Crystal, Space group, Case, Theory, Surface formation energy [J/m^2]
Ni2Rh3, C2/m, (31-1) surface, DFT-r2SCAN, 2.09
BiOS, Cmce, (210) surface plane, r2SCAN+rVV10, 0.55